Formula	Space group	System	Theory	Remark	Result
triclinic WHf$_{11}$O$_{3}$	P1, no. 1	small pair separation	hybrid DFT (HSE06)	doubtful: the cells may differ in a second way, such as a distortion that only some of them made, so their differences needn't come from the stated change	N(E) within ~0.4 eV of E$_{F}$ 0.446 states/eV per atom
tetragonal V$_{2}$TaHfGe$_{2}$	P4mm, no. 99	neutral antisite hafnium on the vanadium sublattice, 24-atom host supercell	r2SCAN+SOC	-	N(E) within ~0.4 eV of E$_{F}$ 0.422 states/eV per atom
tetragonal Ru$_{5}$WSc$_{4}$	P4/mmm, no. 123	-	DFT (r2SCAN)	-	N(E) within ~0.4 eV of E$_{F}$ 0.590 states/eV per atom
orthorhombic Zr$_{2}$HfN	Cmc2$_{1}$, no. 36	neutral nitrogen vacancy, 32-atom host supercell	hybrid DFT (HSE06)	-	N(E) within ~0.4 eV of E$_{F}$ 0.465 states/eV per atom
hexagonal Au$_{2}$Nb	P6/mmm, no. 191	platinum-on-gold substitution, doped with 5.56% platinum	GAM	-	N(E) within ~0.4 eV of E$_{F}$ 0.364 states/eV per atom
trigonal Zr$_{2}$O	P$\bar{3}$1m, no. 162	neutral oxygen vacancy (site 1 of 2), 27-atom host supercell	DFT (PBEsol)	doubtful: the average over energy may be far from the value at the Fermi level itself, and can even change the other way	N(E) within ~0.4 eV of E$_{F}$ 0.570 states/eV per atom
HfZr2S3Te3	P1	-	rev-vdW-DF2	-	N(E) within ~0.4 eV of E$_{F}$ 0.226 states/eV per atom
rhombohedral NiRu$_{3}$La$_{2}$	R$\bar{3}$m, no. 166	neutral antisite ruthenium on the lanthanum sublattice, 24-atom host supercell	hybrid DFT (HSE06)	-	N(E) within ~0.4 eV of E$_{F}$ 0.622 states/eV per atom
tetragonal ZnAu$_{4}$Ba$_{2}$Ge$_{3}$	P$\bar{4}$m2, no. 115	neutral gold vacancy (site 1 of 3), 30-atom host supercell	DFT (PBEsol)	-	N(E) within ~0.4 eV of E$_{F}$ 0.446 states/eV per atom
PtVSe3Te	-	iodine on the selenium site (site 3 of 3) in a sheet, 16.7% I	DFT (r2SCAN)	-	N(E) within ~0.4 eV of E$_{F}$ 0.296 states/eV per atom; spin polarisation near the Fermi level 29.01 %; total spin magnetic moment of the cell 2.144 μB; max. atomic spin moment m$_{s}$ 1.330 μB
monoclinic Co$_{6}$CrMnSc$_{4}$	C2/m, no. 12	-	BEEF-vdW	-	N(E) within ~0.4 eV of E$_{F}$ 0.643 states/eV per atom; spin polarisation near the Fermi level 46.68 %; max. atomic spin moment m$_{s}$ 3.127 μB
cubic Bi$_{4}$InBa	F$\bar{4}$3m, no. 216	magnesium-on-indium substitution, on 1 of 4 sublattice sites	BEEF-vdW	doubtful	N(E) within ~0.4 eV of E$_{F}$ 0.601 states/eV per atom
monoclinic CuCo$_{6}$Ti$_{5}$	C2/m, no. 12	neutral cobalt vacancy (14-fold site), 24-atom host supercell	DFT-LDA	-	N(E) within ~0.4 eV of E$_{F}$ 0.884 states/eV per atom
hcp metallic silver	-	substitutional palladium, on 1 of 36 sublattice sites	DFT (PBEsol)	-	N(E) within ~0.4 eV of E$_{F}$ 0.306 states/eV per atom
cubic GaSr$_{3}$O	Pm$\bar{3}$m, no. 221	-	BLYP	-	N(E) within ~0.4 eV of E$_{F}$ 0.711 states/eV per atom
tetragonal GaRh$_{2}$Hf	P4/mmm, no. 123	neutral interstitial nitrogen atom, 32-atom host supercell	BEEF-vdW	-	N(E) within ~0.4 eV of E$_{F}$ 0.420 states/eV per atom
monoclinic Au$_{8}$Pd$_{8}$PtRuBa$_{6}$	P2, no. 3	-	hybrid DFT (HSE06)	-	N(E) within ~0.4 eV of E$_{F}$ 0.263 states/eV per atom; mixing enthalpy with respect to P2 Ba$_{3}$PtPd$_{4}$Au$_{4}$ and P2 Ba$_{3}$RuPd$_{4}$Au$_{4}$ -7.623 meV atom⁻¹
Y2C2Se	P-1	B substituting for C (site 2 of 2), 1 in 12	DFT-LDA	-	N(E) within ~0.4 eV of E$_{F}$ 0.284 states/eV per atom
cubic BiZnCu	F$\bar{4}$3m, no. 216	tellurium-on-bismuth substitution, doped with 12.5% tellurium	DFT (r2SCAN)	-	N(E) within ~0.4 eV of E$_{F}$ 0.287 states/eV per atom
HfTi7C2N2	Pmm2	-	HISS	-	N(E) within ~0.4 eV of E$_{F}$ 0.377 states/eV per atom
cubic Co$_{4}$MnTi	F$\bar{4}$3m, no. 216	neutral antisite titanium on the manganese sublattice, 24-atom host supercell	DFT (r2SCAN)	doubtful	N(E) within ~0.4 eV of E$_{F}$ 0.901 states/eV per atom; spin polarisation near the Fermi level -48.93 %; total spin magnetic moment of the cell 30.7 μB; max. atomic spin moment m$_{s}$ 3.738 μB
tetragonal Al$_{4}$Ga$_{2}$AuLa	P4/mmm, no. 123	-	hybrid DFT (HSE06)	-	N(E) within ~0.4 eV of E$_{F}$ 0.205 states/eV per atom
LaPt4Si	Cmmm	-	DFT-LDA	-	N(E) within ~0.4 eV of E$_{F}$ 0.412 states/eV per atom
Ti3Se4	P63/m	-	GFN1-xTB (tight binding)	doubtful: it relaxed to a cell whose proportions differ from the given one's by over 8%	N(E) within ~0.4 eV of E$_{F}$ 2.882 states/eV per atom